{"compound": "ordered TcAs1.5P2.5", "space_group": "P1", "method": "vdW-DF-cx", "remark": "doubtful: it includes the strain energy of another functional's geometry", "formation enthalpy [eV atom⁻¹]": -0.23}
{"compound": "In2Ga3P3Bi2", "space_group": "R3m", "method": "HSE06", "DOS within ~0.2 eV of EF [states/eV per atom]": 0.091}
{"compound": "ordered Mg0.5Zn0.5S0.75Te0.25", "space_group": "Amm2", "method": "r2SCAN+rVV10", "V/N [Å³ per atom]": 23.1}
{"compound": "RbScZnCl6", "space_group": "P312", "method": "HSE06", "density ρ [g/cc]": 2.517, "average nearest-neighbor distance [Å]": 2.576, "cell length a [Å]": 6.494, "lattice constant c [Å]": 7.380, "average bond length from Cl to its 2 closest atoms [Å]": 2.488}
{"compound": "Ca4PAsBr2", "space_group": "P2/m", "method": "HISS", "computed bandgap energy [eV]": 2.50}
{"compound": "TaHfW4Mo2", "space_group": "P-4m2", "method": "PBEsol", "remark": "without LO-TO splitting", "highest Γ-point phonon frequency [cm^-1]": 236}
{"compound": "Ag2CdSiS2Se2", "space_group": "Fmm2", "method": "LDA", "remark": "without LO-TO splitting", "highest Γ-point phonon frequency [cm^-1]": 474}
{"compound": "CaMg", "space_group": "Pm-3m", "system": "same cell size and shape as CaZn", "method": "HSE12s", "DOS within ~0.2 eV of EF [states/eV per atom]": 0.712, "average Fermi velocity [10⁵ m/s]": 6.493}
{"compound": "ScAgPb", "space_group": "F-43m", "method": "PET-MAD-S 1.6 (machine-learned potential)", "remark": "without LO-TO splitting", "highest Γ-point phonon frequency [cm^-1]": 188}
{"compound": "NbZr3N4", "space_group": "Pmmm", "method": "HSE06", "computed bandgap energy [eV]": 0.00}
{"compound": "WMo2", "space_group": "P-1", "method": "r2SCAN+SOC", "DOS within ~0.2 eV of EF [states/eV per atom]": 0.504}
{"compound": "boron antimonide (BSb)", "space_group": "P63mc", "method": "r2SCAN+D3(BJ)", "remark": "doubtful", "orientationally averaged electronic relative permittivity εr,∞": 10.46, "directionally averaged long-wavelength refractive index": 3.233}
{"compound": "TiAuIn", "space_group": "F-43m", "system": "same cell size and shape as HfAuIn", "method": "LDA", "computed bandgap energy [eV]": 0.41}
{"compound": "Ta3MoO6", "space_group": "R3", "method": "r2SCAN", "computed bandgap energy [eV]": 0.00}
{"compound": "HfZrHg2", "space_group": "P4mm", "method": "PBEsol", "formation enthalpy [eV atom⁻¹]": -0.15}
{"compound": "ordered KNa0.5Li0.5Te0.25Se0.75", "space_group": "Fmm2", "method": "PBEsol", "VRH shear modulus G [GPa]": 11.96, "E_VRH [GPa]": 30.46, "ω_max(Γ) of the simulation cell [cm^-1]": 306.8, "excess enthalpy over a mechanical mixture of P-4m2 K2NaLiTe2 and P-4m2 K2NaLiSe2 [meV per atom]": 8.658, "isotropic Poisson ratio (VRH)": 0.273, "longitudinal sound velocity vl (polycrystalline) [km s⁻¹]": 3.635}